fcc Au(110) contact to pyrochlore Gd2Ti2O7(110); r²SCAN+rVV10 with HSE06 band edges (remark: this method failed a lab check: a barrier's change between two metals on one substrate; 4f levels left out); n-SBH 1.49 eV; p-SBH 3.00 eV
cubic Nb3Sn(111) contact to trigonal SrZn2As2(0001); r²SCAN+rVV10 with HSE06 band edges (remark: this method failed a lab check: a barrier's change between two metals on one substrate); n-SBH 0.690 eV; p-SBH 0.397 eV
MoSe2/WSe2 heterobilayer; HSE06 with r²SCAN's spin-orbit shift; computed bandgap of the bottom layer 1.72 eV; computed bandgap of the top layer 1.79 eV
fcc Cu(111) contact to orthorhombic SrGa2Te4(010); r²SCAN+rVV10 with HSE06 band edges (remark: this method failed a lab check: a barrier's change between two metals on one substrate); n-SBH -0.0386 eV; p-SBH 0.885 eV
Fm-3m MgO(100) on Pnma CaH2(001); r²SCAN+rVV10 with HSE06 band edges; Ev(film) - Ev(substrate) -1.11 eV; Ec(film) - Ec(substrate) 1.45 eV
C15 LuIr2(111) on a cubic MgAg(111) substrate, coincidence cell 2; r²SCAN+rVV10; interfacial work of separation 2.85 J m⁻²; shortest distance across the interface 2.61 angstrom; Φ(film) − Φ(substrate) 2.10 eV
anti-PbCl2-type Cs2S(100) on a kesterite Cu2ZnSnS4(001) substrate, coincidence cell 3; r²SCAN+rVV10; shortest distance across the interface 2.39 angstrom
hexagonal MoTe2(0001) on a monoclinic Sc2Si2O7(010) substrate; r²SCAN+rVV10; interfacial work of separation 0.445 J m⁻²; shortest distance across the interface 3.05 angstrom; interfacial dipole -0.0659 eV
I4mm BaSrTi2O6(100) [perovskite (110)] on Pm-3m Ca3PN(110); r²SCAN+rVV10 with HSE06 band edges; Ev(film) - Ev(substrate) -3.45 eV; Ec(film) - Ec(substrate) -1.76 eV
hexagonal NbAu2(10-10) contact to tetragonal Sr3SiO5(101); r²SCAN+rVV10 with HSE06 band edges (remark: this method failed a lab check: a barrier's change between two metals on one substrate); n-SBH 1.60 eV; p-SBH 4.01 eV
cubic ScS(100) contact to rock-salt MgO(100); r²SCAN+rVV10 with HSE06 band edges (remark: this method failed a lab check: a barrier's change between two metals on one substrate); n-SBH 2.19 eV; p-SBH 4.51 eV
tetragonal CrO2(101) on an orthorhombic TiGe2(010) substrate; r²SCAN+rVV10; interfacial work of separation 2.38 J m⁻²; shortest distance across the interface 1.83 angstrom; Φ(film) − Φ(substrate) 1.27 eV
monoclinic Sr2B2O5(101) on a monoclinic Ag2ZnSiO4(010) substrate; r²SCAN+rVV10; interfacial work of separation 1.10 J m⁻²; shortest distance across the interface 2.01 angstrom; interfacial dipole -3.13 eV
hcp Er(0001) on an orthorhombic Zn2SnO4(101) [spinel (111)] substrate; r²SCAN+rVV10 (remark: this method failed a lab check: work of separation); interfacial work of separation 3.75 J m⁻²
P63/mmc Ru(10-11) on Pc Ag2ZnSiS4(010), fit 2; r²SCAN+rVV10 (remark: this method failed a lab check: work of separation); interfacial work of separation 1.83 J m⁻²
film of trigonal ZrS2(0001) on cubic PbS(111); r²SCAN+rVV10 with HSE06 band edges; Ev(film) - Ev(substrate) -1.46 eV; Ec(film) - Ec(substrate) -0.229 eV